Relaxed structures from a DFT study of Cu on Zn's site at the threading mixed (a+c) dislocation in ZnO (P63mc)

They can include metastable forms and reference structures, such as a clean host or a free molecule. Learned potentials proposed many of the starting structures, and made any amorphous part.

The defect in the dipole's cell (CuO336Zn335, charge -1), relaxed in r2SCAN:
672
Lattice="19.4025 -19.5811 2.2742 19.1206 19.5811 -3.3933 0 0 10.4225" pbc="T T T"
O 21.899 9.298 -1.952
O 17.109 12.103 -2.012
O 23.556 12.125 -1.976
O 20.35 12.104 -1.92
O 15.639 14.997 -1.942
Zn 28.368 7.477 -1.752
O 18.905 14.917 -1.814
O 22.137 14.927 -1.806
Zn 13.82 10.295 -1.686
Zn 26.735 10.244 -1.597
O 17.66 17.727 -1.6
O 20.872 17.715 -1.594
Zn 15.459 13.081 -1.473
Zn 26.887 4.737 -1.357
Zn 25.157 7.483 -1.414
Zn 17.019 10.214 -1.429
Zn 23.515 10.259 -1.376
Zn 25.184 13.055 -1.39
Zn 18.692 7.418 -1.308
Zn 21.951 7.454 -1.273
Zn 20.276 10.229 -1.322
Zn 18.709 13.019 -1.296
Zn 21.957 13.04 -1.272
Zn 17.258 15.825 -1.166
Zn 20.515 4.662 -1.102
Zn 23.738 4.677 -1.142
Zn 20.515 15.823 -1.115
Zn 35.739 0.903 -0.97
Zn 32.531 1.302 -0.965
Zn 28.878 2.084 -1.037
Zn 25.75 1.908 -0.917
Zn 19.269 18.617 -0.881
Zn 30.677 -0.559 -0.781
Zn 19.356 1.899 -0.822
Zn 22.557 1.895 -0.838
O 32.904 4.762 -0.651
Zn 27.71 -0.852 -0.563
Zn 24.533 -0.897 -0.535
O 8.452 1.937 -0.509
O 11.652 1.883 -0.528
Zn 34.596 3.754 -0.425
O 7.219 4.703 -0.284
Zn 26.608 -3.674 -0.21
Zn 13.01 0.557 -0.213
Zn 29.981 -3.6 -0.082
O 10.551 4.622 -0.125
O 9.028 7.473 -0.09
O 31.783 -4.381 -0.03
Zn 3.646 0.911 0.039
Zn 6.846 0.929 0.02
Zn 10.027 0.875 0.006
O 29.89 4.759 0.039
O 10.696 10.308 0.03
Zn 28.409 -6.429 0.109
Zn 17.033 -3.748 0.159
O 12.308 7.382 0.16
O 28.274 7.526 0.214
Zn 5.585 3.731 0.251
Zn 8.834 3.714 0.31
O 13.874 10.299 0.311
Zn 31.654 -6.289 0.382
Zn 31.585 3.942 0.443
O 13.956 4.402 0.353
Zn 7.366 6.542 0.434
O 26.667 10.291 0.372
Zn 12.125 3.576 0.517
O 15.474 7.358 0.481
O 15.514 13.119 0.518
O 26.853 4.713 0.609
Zn 10.597 6.474 0.598
Zn 29.947 6.615 0.635
O 25.12 7.488 0.554
O 17.059 10.232 0.56
O 23.485 10.284 0.597
O 25.126 13.111 0.584
Zn 15.583 -6.585 0.702
O 12.347 -4.737 0.655
O 33.85 -1.694 0.683
O 18.719 7.404 0.678
O 21.949 7.445 0.703
O 20.282 10.242 0.658
O 18.724 13.055 0.688
O 21.935 13.08 0.706
O 10.745 -7.499 0.82
O 17.247 4.546 0.778
O 23.742 4.647 0.833
Zn 12.234 9.29 0.778
Zn 28.338 9.375 0.832
O 17.27 15.884 0.824
Zn 33.357 -3.63 0.867
O 28.951 1.976 0.937
O 20.531 4.621 0.883
Zn 13.824 6.332 0.934
Zn 13.793 12.206 0.933
O 20.494 15.879 0.869
Zn 14.009 -9.363 0.96
O 35.758 1.009 1.016
O 32.557 1.389 1.006
Zn 14.05 -3.935 1.061
O 22.581 1.845 1.146
O 25.783 1.856 1.067
Zn 26.777 6.599 1.096
Zn 15.395 9.272 1.064
Zn 25.123 9.352 1.143
O 19.234 18.684 1.098
O 7.593 -7.474 1.203
Zn 12.425 -6.6 1.239
O 9.298 -4.696 1.227
O 30.621 -0.554 1.178
O 16.165 1.715 1.186
O 19.374 1.827 1.164
Zn 28.496 3.849 1.169
Zn 17.058 12.109 1.207
Zn 17.073 6.473 1.254
Zn 23.58 6.538 1.33
Zn 18.651 9.3 1.253
Zn 21.906 9.325 1.282
Zn 20.329 12.104 1.31
Zn 23.562 12.13 1.262
Zn 15.547 14.953 1.257
Zn 10.821 -9.353 1.42
O 24.548 -0.957 1.446
O 27.71 -0.919 1.41
Zn 35.502 -0.921 1.423
Zn 15.579 3.625 1.359
Zn 20.344 6.523 1.379
Zn 18.865 14.886 1.413
Zn 22.114 14.905 1.427
O 6.2 -4.641 1.485
O 11.328 -1.956 1.528
O 21.343 -0.965 1.491
Zn 25.37 3.739 1.476
O 34.528 3.886 1.531
O 14.922 -1.382 1.562
O 18.122 -1.024 1.563
Zn 32.501 -0.629 1.567
Zn 18.898 3.724 1.556
Zn 22.161 3.733 1.579
Zn 17.628 17.66 1.631
Zn 20.84 17.674 1.635
Zn 9.253 -6.582 1.721
O 8.164 -1.83 1.669
O 12.966 0.581 1.743
Zn 10.947 -3.846 1.779
O 23.351 -3.754 1.769
O 26.61 -3.75 1.781
O 4.961 -1.838 1.763
Zn 24.211 0.948 1.848
Zn 27.447 0.999 1.766
Zn 30.676 1.473 1.772
Zn 34.221 1.964 1.814
O 20.134 -3.762 1.864
Zn 17.823 0.903 1.929
Zn 20.997 0.942 1.894
O 23.354 -14.886 1.967
O 21.905 -6.549 2.034
O 25.148 -6.541 1.99
O 29.935 -3.65 1.974
O 10.046 0.947 1.978
O 3.671 0.956 2.021
O 6.876 0.978 2
O 20.136 -14.892 2.05
O 21.899 -12.117 2.123
O 25.146 -12.1 2.084
O 23.569 -9.328 2.1
O 26.832 -9.305 2.129
O 28.42 -6.488 2.099
O 16.968 -3.885 2.12
Zn 7.822 -3.719 2.103
Zn 29.398 -1.745 2.103
Zn 14.851 0.63 2.11
O 20.342 -9.344 2.221
O 18.694 -6.595 2.239
Zn 4.626 -3.725 2.243
Zn 22.97 -1.855 2.197
Zn 26.172 -1.848 2.173
O 5.61 3.775 2.236
O 16.981 -14.83 2.263
O 18.692 -12.095 2.306
Zn 19.77 -1.861 2.274
Zn 13.048 -1.457 2.347
O 31.387 3.69 2.297
O 8.877 3.776 2.3
Zn 19.839 -18.701 2.355
O 31.689 -6.351 2.418
Zn 16.587 -1.975 2.381
Zn 9.823 -0.977 2.355
Zn 6.582 -0.924 2.44
O 7.387 6.575 2.417
O 17.115 -9.335 2.504
Zn 21.774 -4.647 2.523
Zn 24.993 -4.631 2.475
Zn 3.357 -0.941 2.489
O 12.208 3.67 2.521
Zn 21.765 -15.884 2.557
O 15.484 -12.083 2.649
Zn 28.284 -4.555 2.55
Zn 33.058 4.647 2.606
O 10.639 6.502 2.587
O 29.857 6.531 2.603
Zn 18.582 -15.906 2.683
Zn 23.538 -13.058 2.685
Zn 25.207 -10.233 2.73
Zn 23.546 -7.442 2.672
Zn 26.791 -7.403 2.694
O 15.491 -6.55 2.666
Zn 18.636 -4.696 2.716
Zn 11.729 1.74 2.69
Zn 2.07 1.85 2.745
Zn 5.278 1.88 2.713
Zn 8.488 1.873 2.722
Zn 20.326 -13.08 2.79
Zn 21.987 -10.267 2.781
Zn 28.447 -10.221 2.821
Zn 20.357 -7.472 2.803
O 12.279 9.283 2.774
O 28.263 9.318 2.799
O 13.921 -9.311 2.926
Zn 30.046 -7.349 2.872
O 13.849 -3.671 2.913
O 33.425 -3.556 2.879
Zn 7.238 4.677 2.94
O 13.881 6.321 2.937
O 13.87 12.187 2.922
Zn 17.154 -13.045 3.049
Zn 18.785 -10.258 2.981
Zn 31.593 -4.417 2.955
O 12.314 -12.053 3.128
Zn 17.169 -7.473 3.106
O 28.359 3.708 3.138
Zn 10.534 4.585 3.086
O 26.699 6.523 3.066
Zn 9.01 7.479 3.129
O 15.445 9.243 3.058
O 25.081 9.317 3.113
O 12.335 -6.511 3.207
Zn 15.509 -4.662 3.213
O 17.112 6.428 3.243
O 18.674 9.278 3.237
O 17.096 12.112 3.198
O 23.552 12.128 3.235
Zn 15.595 -10.252 3.335
Zn 30.053 4.697 3.287
O 23.537 6.483 3.305
O 21.896 9.301 3.259
Zn 10.66 10.345 3.254
O 20.342 12.108 3.291
O 15.561 15.008 3.263
O 10.735 -9.285 3.387
O 35.461 -0.856 3.398
O 15.645 3.542 3.366
O 20.34 6.477 3.359
Zn 12.244 7.387 3.369
O 18.876 14.922 3.4
O 22.125 14.929 3.406
Zn 13.99 -13.006 3.494
O 32.431 -0.585 3.53
O 18.905 3.655 3.546
O 25.288 3.655 3.451
Zn 13.842 4.408 3.535
Zn 28.366 7.479 3.459
Zn 13.815 10.304 3.538
Zn 14.008 -7.471 3.573
O 22.122 3.661 3.561
Zn 26.733 10.246 3.614
O 17.641 17.722 3.615
O 20.861 17.715 3.618
O 9.166 -6.507 3.689
O 10.807 -3.709 3.743
O 30.602 1.344 3.741
Zn 15.411 7.361 3.693
Zn 15.439 13.081 3.741
Zn 12.411 -10.221 3.789
O 24.136 0.863 3.83
O 27.35 0.908 3.754
O 34.222 2.09 3.788
Zn 25.156 7.484 3.797
Zn 17.014 10.22 3.782
Zn 23.513 10.261 3.835
Zn 25.181 13.056 3.822
Zn 12.514 -4.678 3.905
Zn 33.807 -1.872 3.889
O 17.779 0.829 3.906
O 20.945 0.864 3.874
Zn 26.886 4.739 3.854
Zn 18.69 7.421 3.902
Zn 21.949 7.456 3.938
Zn 20.273 10.232 3.888
Zn 18.7 13.021 3.918
Zn 21.953 13.041 3.939
Zn 17.209 4.604 3.986
Zn 17.212 15.819 4.04
Zn 10.842 -7.454 4.066
O 7.734 -3.639 4.075
O 29.3 -1.86 4.104
O 14.772 0.574 4.071
Zn 20.514 4.664 4.109
Zn 23.737 4.679 4.069
Zn 20.497 15.823 4.095
O 4.573 -3.663 4.221
O 22.911 -1.925 4.177
O 26.114 -1.923 4.153
Zn 35.736 0.898 4.241
Zn 32.533 1.284 4.249
Zn 28.877 2.088 4.173
O 19.858 -18.64 4.338
O 19.712 -1.936 4.252
O 12.96 -1.324 4.311
O 9.733 -0.886 4.342
Zn 25.746 1.911 4.294
Zn 19.253 18.613 4.33
Zn 7.634 -7.461 4.449
O 16.586 -2.103 4.358
O 6.511 -0.851 4.421
Zn 30.656 -0.545 4.434
Zn 16.149 1.854 4.396
Zn 19.355 1.901 4.389
Zn 22.555 1.897 4.374
O 21.776 -15.836 4.537
Zn 9.329 -4.723 4.475
O 21.704 -4.693 4.498
O 24.946 -4.674 4.457
O 28.256 -4.61 4.549
O 3.307 -0.877 4.469
O 23.512 -7.455 4.649
Zn 27.692 -0.845 4.64
O 32.909 4.765 4.561
O 18.572 -15.835 4.659
O 23.538 -13.025 4.663
O 25.205 -10.221 4.71
O 26.787 -7.418 4.681
O 18.534 -4.758 4.683
Zn 6.193 -4.66 4.725
Zn 21.327 -0.894 4.718
Zn 24.525 -0.895 4.676
O 2.022 1.906 4.724
O 5.234 1.934 4.693
O 8.451 1.937 4.702
O 11.652 1.883 4.684
O 20.306 -13.04 4.765
O 21.958 -10.251 4.755
O 28.472 -10.215 4.811
O 20.29 -7.487 4.772
Zn 11.248 -2.077 4.769
Zn 14.891 -1.302 4.793
Zn 18.108 -0.913 4.785
Zn 34.595 3.747 4.785
O 18.731 -10.249 4.95
O 30.08 -7.363 4.87
Zn 8.125 -1.88 4.899
O 7.218 4.701 4.927
O 17.104 -13 5.014
O 31.661 -4.416 4.98
Zn 23.335 -3.688 4.998
Zn 26.576 -3.676 5.009
Zn 4.929 -1.874 4.994
Zn 13.01 0.558 4.998
Zn 18.279 -17.738 5.105
O 17.074 -7.51 5.073
Zn 20.139 -3.681 5.097
Zn 29.852 -3.558 5.127
O 10.55 4.622 5.086
O 9.025 7.469 5.121
Zn 23.395 -14.916 5.2
Zn 25.14 -6.486 5.221
O 15.347 -4.773 5.167
Zn 6.846 0.928 5.231
Zn 10.027 0.875 5.217
O 10.685 10.301 5.247
Zn 20.202 -14.933 5.29
Zn 25.16 -12.097 5.314
O 15.514 -10.269 5.301
Zn 23.586 -9.298 5.335
Zn 21.919 -6.494 5.269
Zn 28.394 -6.43 5.326
Zn 3.645 0.911 5.251
O 29.887 4.764 5.25
Zn 21.942 -12.12 5.362
Zn 26.825 -9.275 5.355
Zn 17.031 -3.748 5.37
O 12.307 7.381 5.371
O 28.274 7.528 5.425
Zn 17.078 -14.895 5.511
O 13.896 -13.041 5.458
Zn 20.385 -9.32 5.463
O 13.899 -7.52 5.538
Zn 18.737 -6.539 5.483
Zn 5.585 3.73 5.462
Zn 8.834 3.714 5.521
O 13.885 10.287 5.529
Zn 18.766 -12.113 5.55
Zn 31.583 3.95 5.648
O 13.956 4.401 5.565
Zn 7.364 6.54 5.645
O 26.668 10.292 5.583
Zn 17.188 -9.346 5.748
Zn 31.618 -6.307 5.669
Zn 12.124 3.576 5.728
O 15.477 7.353 5.692
O 15.524 13.108 5.728
O 12.321 -10.268 5.754
O 26.852 4.715 5.82
Zn 10.597 6.475 5.809
Zn 29.947 6.619 5.847
O 25.12 7.488 5.765
O 17.065 10.226 5.77
O 23.486 10.283 5.808
O 25.127 13.111 5.795
Zn 15.581 -12.133 5.893
Zn 15.582 -6.584 5.912
O 12.346 -4.735 5.867
O 33.813 -1.739 5.884
O 18.721 7.402 5.889
O 21.95 7.445 5.914
O 20.285 10.241 5.868
O 18.729 13.052 5.9
O 21.937 13.08 5.917
O 10.744 -7.498 6.031
O 17.248 4.544 5.989
O 23.741 4.647 6.044
Zn 12.235 9.296 5.984
Zn 28.338 9.377 6.044
O 17.272 15.88 6.026
Zn 33.26 -3.667 6.123
O 28.951 1.982 6.146
O 20.531 4.62 6.094
Zn 13.824 6.332 6.144
Zn 13.779 12.223 6.136
O 20.496 15.879 6.078
Zn 14.009 -9.361 6.171
O 35.75 0.995 6.225
O 32.561 1.371 6.218
Zn 14.049 -3.932 6.273
O 25.779 1.86 6.277
Zn 26.777 6.601 6.308
Zn 15.4 9.267 6.275
O 19.236 18.683 6.309
Zn 12.42 -12.117 6.374
O 7.591 -7.473 6.414
Zn 12.425 -6.599 6.45
O 9.296 -4.695 6.439
O 30.603 -0.537 6.39
O 16.164 1.715 6.398
O 19.373 1.826 6.375
O 22.58 1.844 6.357
Zn 28.495 3.853 6.381
Zn 25.124 9.353 6.355
Zn 17.063 12.102 6.419
Zn 17.075 6.471 6.466
Zn 23.58 6.538 6.542
Zn 18.655 9.297 6.465
Zn 21.908 9.325 6.494
Zn 20.333 12.102 6.522
Zn 23.564 12.13 6.473
Zn 15.55 14.934 6.48
Zn 10.82 -9.352 6.631
O 27.689 -0.904 6.612
Zn 35.467 -0.937 6.623
Zn 15.578 3.625 6.57
Zn 20.345 6.522 6.59
Zn 18.865 14.886 6.619
Zn 22.115 14.905 6.637
O 6.195 -4.639 6.697
O 11.327 -1.956 6.739
O 21.341 -0.965 6.702
O 24.543 -0.957 6.657
Zn 25.368 3.742 6.689
O 34.528 3.878 6.741
O 14.921 -1.384 6.773
O 18.12 -1.025 6.774
Zn 32.48 -0.653 6.78
Zn 18.898 3.723 6.767
Zn 22.16 3.733 6.791
Zn 17.628 17.656 6.835
Zn 20.842 17.673 6.845
Zn 9.251 -6.581 6.932
O 8.161 -1.829 6.88
Zn 10.946 -3.845 6.99
O 23.349 -3.755 6.982
O 26.607 -3.749 7
O 4.956 -1.837 6.974
O 12.966 0.581 6.954
Zn 27.444 1.012 6.979
Zn 30.681 1.485 6.986
Zn 34.218 1.956 7.028
O 18.227 -17.67 7.081
O 20.133 -3.763 7.075
O 29.849 -3.602 7.109
Zn 17.822 0.903 7.14
Zn 20.996 0.942 7.105
Zn 24.21 0.948 7.059
O 23.353 -14.887 7.178
O 21.904 -6.549 7.245
O 25.145 -6.542 7.202
O 10.045 0.947 7.19
O 3.668 0.955 7.232
O 6.874 0.978 7.211
O 20.135 -14.893 7.262
O 21.898 -12.118 7.335
O 25.144 -12.101 7.295
O 23.567 -9.329 7.311
O 26.828 -9.308 7.34
O 28.416 -6.487 7.315
O 16.967 -3.885 7.331
Zn 7.818 -3.719 7.314
Zn 29.369 -1.7 7.331
Zn 14.85 0.63 7.321
O 20.341 -9.345 7.433
Zn 22.967 -1.855 7.41
Zn 26.166 -1.848 7.387
O 5.609 3.775 7.447
O 16.98 -14.833 7.475
O 18.692 -12.096 7.518
O 18.694 -6.595 7.45
Zn 4.618 -3.725 7.453
Zn 19.769 -1.861 7.486
O 31.387 3.682 7.501
O 8.876 3.775 7.512
Zn 19.838 -18.7 7.568
O 31.694 -6.416 7.61
Zn 16.585 -1.975 7.592
Zn 13.046 -1.456 7.559
Zn 9.821 -0.977 7.566
O 7.386 6.575 7.629
O 17.115 -9.335 7.715
Zn 21.772 -4.648 7.736
Zn 24.991 -4.632 7.688
Zn 3.349 -0.942 7.699
Zn 6.578 -0.925 7.651
O 12.207 3.669 7.733
Zn 21.765 -15.884 7.769
Zn 28.286 -4.562 7.789
Zn 33.059 4.64 7.816
O 10.638 6.5 7.798
O 29.859 6.527 7.815
Zn 18.581 -15.908 7.895
Zn 23.536 -13.059 7.897
O 15.485 -12.082 7.86
Zn 25.204 -10.234 7.942
Zn 23.545 -7.443 7.883
Zn 26.79 -7.407 7.904
O 15.491 -6.55 7.877
Zn 18.635 -4.696 7.928
Zn 11.728 1.74 7.901
Zn 5.275 1.879 7.925
Zn 8.487 1.872 7.933
Zn 20.325 -13.081 8.002
Zn 21.985 -10.268 7.993
Zn 28.442 -10.224 8.034
Zn 20.356 -7.473 8.015
Cu 31.559 -3.922 7.977
Zn 2.065 1.848 7.957
O 12.281 9.277 7.983
O 28.264 9.316 8.011
O 13.921 -9.311 8.137
Zn 30.065 -7.331 8.086
O 13.85 -3.672 8.126
O 13.882 6.319 8.148
O 13.884 12.181 8.145
Zn 18.784 -10.26 8.193
O 33.468 -3.534 8.152
Zn 7.237 4.676 8.152
Zn 17.153 -13.047 8.26
O 12.315 -12.053 8.339
Zn 17.169 -7.473 8.317
O 28.36 3.706 8.35
Zn 10.533 4.584 8.296
O 26.7 6.522 8.277
Zn 9.01 7.478 8.34
O 15.451 9.237 8.272
O 25.082 9.315 8.324
O 12.335 -6.511 8.418
Zn 15.508 -4.662 8.424
O 18.678 9.274 8.449
Zn 15.596 -10.252 8.546
Zn 30.056 4.692 8.499
O 17.113 6.425 8.455
O 23.539 6.481 8.517
Zn 10.665 10.341 8.454
O 10.736 -9.284 8.598
O 35.475 -0.844 8.599
O 15.645 3.541 8.577
O 20.342 6.475 8.57
Zn 12.244 7.384 8.578
Zn 13.992 -13.003 8.706
O 32.447 -0.563 8.74
O 25.29 3.653 8.663
Zn 13.842 4.406 8.745
Zn 14.008 -7.471 8.785
O 18.906 3.653 8.757
O 22.123 3.66 8.773
O 9.167 -6.507 8.9
Zn 15.412 7.355 8.905
Zn 12.412 -10.22 9
O 10.807 -3.709 8.954
O 24.138 0.862 9.042
O 27.353 0.902 8.969
O 30.601 1.341 8.955
O 34.226 2.097 9.002
Zn 12.514 -4.678 9.116
Zn 33.824 -1.845 9.11
O 17.78 0.828 9.118
O 20.947 0.862 9.085
Zn 17.21 4.602 9.198
Zn 10.843 -7.454 9.277
O 7.735 -3.639 9.286
O 29.316 -1.872 9.328
O 14.773 0.573 9.282
O 4.574 -3.663 9.431
O 22.917 -1.926 9.389
O 26.126 -1.921 9.367
O 19.715 -1.937 9.464
O 12.961 -1.324 9.522
O 19.853 -18.644 9.55
O 16.587 -2.104 9.569
O 6.512 -0.851 9.632
O 9.733 -0.886 9.553
Zn 16.15 1.852 9.608
O 21.774 -15.837 9.748
Zn 7.635 -7.46 9.66
Zn 9.33 -4.723 9.686
O 21.711 -4.692 9.71
O 24.966 -4.669 9.672
O 3.308 -0.877 9.68
O 28.314 -4.593 9.786
O 18.57 -15.84 9.87
O 23.538 -13.024 9.875
O 25.207 -10.218 9.923
O 23.517 -7.452 9.861
O 26.798 -7.412 9.892
O 18.537 -4.758 9.895
Zn 6.194 -4.66 9.936
Zn 21.331 -0.896 9.929
O 2.023 1.907 9.935
O 5.235 1.935 9.904
O 20.305 -13.042 9.976
O 21.959 -10.25 9.966
O 28.472 -10.214 10.025
O 20.293 -7.486 9.984
Zn 11.248 -2.077 9.98
Zn 14.891 -1.303 10.005
Zn 18.109 -0.915 9.996
O 30.101 -7.361 10.1
Zn 8.126 -1.879 10.11
O 17.104 -13.002 10.225
O 18.731 -10.25 10.161
Zn 23.346 -3.69 10.207
Zn 4.93 -1.874 10.204
Zn 18.27 -17.745 10.315
O 17.076 -7.511 10.284
Zn 20.143 -3.682 10.308
Zn 23.394 -14.916 10.411
Zn 25.147 -6.483 10.432
O 15.349 -4.774 10.378
Zn 20.199 -14.935 10.5
Zn 25.159 -12.095 10.525
O 15.514 -10.272 10.512
Zn 23.587 -9.297 10.546
Zn 21.921 -6.493 10.481
Zn 21.941 -12.12 10.573
Zn 26.826 -9.271 10.566
Zn 17.076 -14.898 10.721
O 13.897 -13.045 10.67
Zn 20.386 -9.32 10.674
O 13.9 -7.521 10.75
Zn 18.739 -6.54 10.694
Zn 18.765 -12.114 10.761
O 12.322 -10.271 10.965
Zn 17.188 -9.347 10.959
Zn 15.581 -12.135 11.105
Zn 12.421 -12.119 11.585
O 18.23 -17.667 12.291
